crystal  symmetry  case  theory  result
V5Ge  Cmmm, #65  pressurized to 10 GPa  r2SCAN  computed band gap 0.00 eV
TaRh2Al  P4/mmm  -  r2SCAN  electronic density of states near the Fermi level (within about 0.4 eV) 0.485 states/eV per atom
NbGa  Cmcm  -  vdW-DF3-opt2  electronic density of states near the Fermi level (within about 0.2 eV) 0.272 states/eV per atom; mean magnitude of the group velocity on the Fermi surface 4.155 10⁵ m/s
Sn3ZnO4  Amm2, #38  (001) in-plane biaxial strain of -2%  MACE-MPA-0+D3(BJ) (machine-learned potential)  strain energy Es 5.836 meV/atom; half-trace of the in-plane stress tensor (compression negative) -2.606 GPa